amorphous mixed oxide of indium, gallium and zinc in the atomic proportions 2:1:2, O atom (of a hydroxyl; neighbours Zn at 1.93 Å (which has 4 O), Zn at 1.96 Å (4 O); H at 0.985 Å; 0.99 Å from the defect) at interstitial H (charge -1; as a hydroxyl; nearest metals Zn at 2.4 Å, In at 2.5 Å, Zn at 2.6 Å, Zn at 3.0 Å and In at 3.0 Å) by LAK on r2SCAN geometries (remark: such values missed their lab check; a learned potential made the glass; it may ionize in a larger cell; metals trap two of the electrons, and in HSE06 such forms are almost never as stable as charge +1; includes a lasting rearrangement of the glass; the sign means little, as η is near 1) → C_Q(¹⁷O) -6.06 MHz, EFG asymmetry parameter η 0.90
amorphous In-Ga-Zn oxide (In:Ga:Zn = 1:1:2), O atom (bonded to 1 Ga and 2 Zn; 3.06 Å from the defect) at an O vacancy holding one H (charge +1; as H on metal; the missing O was bonded to 1 Ga and 3 Zn; nearest metals Zn at 1.8 Å, Zn at 1.8 Å, Zn at 2.2 Å, Ga at 2.7 Å and Zn at 3.3 Å) by HSE06 on r2SCAN geometries (remark: such values missed their lab check; a learned potential made the glass) → C_Q(¹⁷O) 4.77 MHz